B$_2$AsN (space group P-4m2, tetragonal) / PBEsol / bulk modulus 214 GPa
BeZnTe2 (space group Pm), Pm order with 50% unlike pairs / PBEsol / energy relative to the Pna21 order 10.98 meV/atom
tin monoxide (SnO) (space group Pca2$_1$, orthorhombic), +1.5% uniaxial strain along [100] / r2SCAN+rVV10 / mean electron effective mass 0.50 electron masses
2H-vanadium disulfide / rev-vdW-DF2 / Poisson's ratio (Hill average) 0.259
AlB2-type tungsten diboride / LDA / density of states within about 0.2 eV of the Fermi level 0.466 states/eV per atom / mean Fermi velocity 7.312 10⁵ m/s
CuRuCaSi$_2$ (space group F222, orthorhombic), I-4m2 order / r2SCAN+SOC / computed band gap 0.00 eV
Al$_4$RuRh$_2$ (space group R3m, rhombohedral) / PET-OMat-S (machine-learned potential) / volume 14.7 Å³ per atom
Co$_7$Zr (space group P-6m2, hexagonal) / PBEsol+SOC / net magnetic moment 1.05 μB per atom